Calculations on orthorhombic NiGe (space group Pnma) with DFT-PBE yield a density of states within about 0.2 eV of the Fermi level of 0.304 states/eV per atom.

Calculations on Ru<sub>2</sub>HgSi (space group P4/mmm) (-1.2% uniaxial strain along [110]) with LAK yield a density of states within about 0.2 eV of the Fermi level of 0.954 states/eV per atom and a mean Fermi velocity of 3.445 10⁵ m/s.

With DFT-r2SCAN, we obtain for ZrTiSe<sub>4</sub> (space group P2/m) (-1% biaxial strain in the (100) plane) a density of states within about 0.2 eV of the Fermi level of 0.152 states/eV per atom.

Calculations on HfTiGe<sub>2</sub>Si<sub>2</sub> (space group F222) (+1.6% biaxial strain in the (010) plane) with DFT-PBE yield a density of states within about 0.2 eV of the Fermi level of 0.368 states/eV per atom, an energy relative to the unstrained cell of 8.677 meV/atom and a mean in-plane stress, positive in tension of 5.378 GPa.

With DFT-PBE, we obtain for ZrTiSi<sub>2</sub> (space group Pmn2<sub>1</sub>) a density of states within about 0.2 eV of the Fermi level of 0.300 states/eV per atom.

With DFT (LDA), we obtain for Ge<sub>4</sub>Si<sub>3</sub>C (space group Pm) a density of states within about 0.2 eV of the Fermi level of 0.154 states/eV per atom.

With DFT-PBE, we obtain for Ti<sub>3</sub>Co<sub>5</sub> (space group Im-3m) a density of states within about 0.2 eV of the Fermi level of 1.415 states/eV per atom, a spin polarisation near the Fermi level of -51.78 % and a largest spin moment on one atom of 0.811 μB.

With DFT-PBE, we obtain for a two-dimensional structure of NiO (+1.6% uniaxial strain in its plane, at right angles to a shortest lattice vector) a density of states within about 0.2 eV of the Fermi level of 0.648 states/eV per atom, a spin polarisation near the Fermi level of -46.42 %, a largest spin moment on one atom of 0.971 μB, an energy relative to the unstrained cell of 2.346 meV/atom and a uniaxial stress, positive in tension of 1.436 N/m.

With LAK, we obtain for Li<sub>2</sub>Si (space group R-3m) (-3% uniaxial strain along [0001]) a density of states within about 0.2 eV of the Fermi level of 0.183 states/eV per atom.

With DFT (LDA), we obtain for IrCu<sub>6</sub>Al (space group R-3m) (-2% biaxial strain in the (0001) plane) a density of states within about 0.2 eV of the Fermi level of 0.489 states/eV per atom, an energy relative to the unstrained cell of 10.99 meV/atom and a mean in-plane stress, positive in tension of -7.501 GPa.

Calculations on PbSi2CGe2 (space group P3m1) (on the lattice of HfSi2CGe2) with revTPSS yield a density of states within about 0.2 eV of the Fermi level of 0.267 states/eV per atom.

With DFT-PBE, we obtain for CuCdSn<sub>2</sub>O<sub>6</sub> (space group R3) a density of states within about 0.2 eV of the Fermi level of 0.363 states/eV per atom, a spin polarisation near the Fermi level of -99.89 % and a largest spin moment on one atom of 0.616 μB.

With DFT-PBE, we obtain for PtSn<sub>4</sub> (space group Ccce) (-3.6% biaxial strain in the (001) plane) a density of states within about 0.2 eV of the Fermi level of 0.289 states/eV per atom.

Calculations on LuHgSn (space group F-43m) (on the lattice of LuAuSn) with DFT-PBEsol yield a density of states within about 0.2 eV of the Fermi level of 0.560 states/eV per atom, a mean Fermi velocity of 6.347 10⁵ m/s, a Drude plasma energy (mean over directions) of 5.266 eV and a resistivity times mean free path, ρλ (mean over directions) of 12.03 10⁻¹⁶ Ω m².

Calculations on Ni3AgAl4 (space group Cmmm) (-1.5% biaxial strain in the (001) plane) with DFT-PBEsol yield a density of states within about 0.2 eV of the Fermi level of 0.332 states/eV per atom and a mean in-plane stress, positive in tension of -1.963 GPa.

With r2SCAN+rVV10, we obtain for WTiGe2 (space group Pmm2) (-2.25% uniaxial strain along [001], other dimensions held) a density of states within about 0.2 eV of the Fermi level of 0.386 states/eV per atom and a mean Fermi velocity of 6.405 10⁵ m/s.